Calculated properties

## HfGeO4 (hafnium germanate) in I41/a, No. 88, (101) facet, thickness t = 13.2 Å
HSE results
mean nearest-neighbour (NN) spacing: 1.815 Å
film thickness t from the outermost nuclear positions: 12.67 Å
shortest nearest-neighbor distance: 1.715 Å

## HfPt2O6 (hafnium platinum oxide) in P-31m, No. 162, (10-11) facet, thickness t = 12.5 Å
r²SCAN results
mean nearest-neighbour (NN) spacing: 1.985 Å
film thickness t from the outermost nuclear positions: 11.89 Å
shortest nearest-neighbor distance: 1.920 Å

## NaHg in Cmcm, (001) surface, 7.7 Å film
GGA-PBEsol results
mean nearest-neighbour (NN) spacing: 3.042 Å
film thickness t from the outermost nuclear positions: 5.500 Å
shortest nearest-neighbor distance: 2.929 Å

## Zr2TiVC4 (zirconium titanium vanadium carbide) in R3m, No. 160, (11-20) facet, thickness t = 7.9 Å
r²SCAN results
mean nearest-neighbour (NN) spacing: 2.104 Å
film thickness t from the outermost nuclear positions: 6.537 Å
shortest nearest-neighbor distance: 1.923 Å

## VMo2 intermetallic in C2/m, No. 12, (001) facet, thickness t = 13.1 Å
r²SCAN results
mean nearest-neighbour (NN) spacing: 2.607 Å
film thickness t from the outermost nuclear positions: 10.85 Å
shortest nearest-neighbor distance: 2.557 Å

## NiYb intermetallic in Pnma, No. 62, (010) facet, thickness t = 9.7 Å
GGA-PBEsol results
mean nearest-neighbour (NN) spacing: 2.539 Å
film thickness t from the outermost nuclear positions: 7.864 Å
shortest nearest-neighbor distance: 2.266 Å

## Rb2CdF2Cl2 in I4/mmm, (100) surface, 4.6 Å film
HSE results
mean nearest-neighbour (NN) spacing: 2.453 Å
film thickness t from the outermost nuclear positions: 2.632 Å
shortest nearest-neighbor distance: 2.206 Å

## Rh5Cu intermetallic in C2/m, No. 12, (010) facet, thickness t = 5.6 Å
r²SCAN results
mean nearest-neighbour (NN) spacing: 2.601 Å
film thickness t from the outermost nuclear positions: 3.663 Å
shortest nearest-neighbor distance: 2.586 Å

## B2 ScIr in Pm-3m, (110) surface, 11.3 Å film
r²SCAN results
mean nearest-neighbour (NN) spacing: 2.734 Å
film thickness t from the outermost nuclear positions: 9.219 Å
shortest nearest-neighbor distance: 2.661 Å

## AlNbCN in P3m1, (11-20) surface, 4.8 Å film
r²SCAN results
mean nearest-neighbour (NN) spacing: 1.904 Å
film thickness t from the outermost nuclear positions: 3.424 Å
shortest nearest-neighbor distance: 1.827 Å

## CaRuNiSi2 (calcium ruthenium nickel silicide) in I-4m2, No. 119, (100) facet, thickness t = 7.9 Å
r²SCAN results
mean nearest-neighbour (NN) spacing: 2.439 Å
film thickness t from the outermost nuclear positions: 6.161 Å
shortest nearest-neighbor distance: 2.251 Å

## ZnAl intermetallic in P4/nmm, No. 129, (100) facet, thickness t = 9.8 Å
r²SCAN results
mean nearest-neighbour (NN) spacing: 2.681 Å
film thickness t from the outermost nuclear positions: 8.381 Å
shortest nearest-neighbor distance: 2.622 Å

## Hf2TiNbN4 in R3m, (11-20) surface, 6.2 Å film
r²SCAN results
mean nearest-neighbour (NN) spacing: 2.063 Å
film thickness t from the outermost nuclear positions: 4.953 Å
shortest nearest-neighbor distance: 1.924 Å

## Cs3K2AuAs2 (cesium potassium gold arsenide) in R-3m, No. 166, (11-20) facet, thickness t = 11.9 Å
r²SCAN results
mean nearest-neighbour (NN) spacing: 3.074 Å
film thickness t from the outermost nuclear positions: 9.656 Å
shortest nearest-neighbor distance: 2.513 Å

## Mg1 Pb2 S2 Se1(11-20) slab in P3m1, No. 156, thickness t = 8.1 Å
HSE results
mean nearest-neighbour (NN) spacing: 2.616 Å
film thickness t from the outermost nuclear positions: 6.832 Å
shortest nearest-neighbor distance: 2.440 Å

## Ge1 Ni3 Se4(100) slab in I-42m, No. 121, thickness t = 13.4 Å
r²SCAN results
mean nearest-neighbour (NN) spacing: 2.302 Å
film thickness t from the outermost nuclear positions: 12.98 Å
shortest nearest-neighbor distance: 2.256 Å

## Fe3PtNi2 intermetallic in Pmma, No. 51, (100) facet, thickness t = 7.3 Å
GGA-PBEsol results
mean nearest-neighbour (NN) spacing: 2.448 Å
film thickness t from the outermost nuclear positions: 5.605 Å
shortest nearest-neighbor distance: 2.387 Å

## TaMo2C (tantalum molybdenum carbide), (11-20)-oriented slab, thickness ≈ 8 Å, indices referred to the ordered cell, V substituted for the outermost Mo
GGA-PBEsol results
mean nearest-neighbour (NN) spacing: 2.195 Å
thickness d from the bottommost to the topmost atom: 5.998 Å
distance from a substituted site to the nearest host atom in the film: 1.976 Å

## Ti2Co2In intermetallic in P4/mbm, No. 127, (101) facet, thickness t = 10.7 Å
r²SCAN results
mean nearest-neighbour (NN) spacing: 2.434 Å
film thickness t from the outermost nuclear positions: 9.882 Å
shortest nearest-neighbor distance: 2.170 Å

## Ca3Mg3In2Ga intermetallic in P-62m, No. 189, (10-10) facet, thickness t = 13.7 Å
r²SCAN results
mean nearest-neighbour (NN) spacing: 3.009 Å
film thickness t from the outermost nuclear positions: 12.32 Å
shortest nearest-neighbor distance: 2.810 Å

## Nb4Mo3Cr in P4/mmm, (110) surface, 11.2 Å film
GGA-PBEsol results
mean nearest-neighbour (NN) spacing: 2.667 Å
film thickness t from the outermost nuclear positions: 8.943 Å
shortest nearest-neighbor distance: 2.518 Å

## Br2 Cl1 In1 in P1, No. 1, isolated sheet, thickness 1 layer
HSE06+D3 results
mean nearest-neighbour (NN) spacing: 2.613 Å
thickness d from the bottommost to the topmost atom: 3.166 Å
unit-cell parameter a: 6.639 Å
lattice parameter b: 11.67 Å

## Sr4In2Ga in R-3m, (10-11) surface, 9.5 Å film
r²SCAN results
mean nearest-neighbour (NN) spacing: 3.343 Å
film thickness t from the outermost nuclear positions: 8.175 Å
shortest nearest-neighbor distance: 3.238 Å

## ZrTi4Ir in C2/m, (010) surface, 9.0 Å film
r²SCAN results
mean nearest-neighbour (NN) spacing: 2.597 Å
film thickness t from the outermost nuclear positions: 6.984 Å
shortest nearest-neighbor distance: 2.523 Å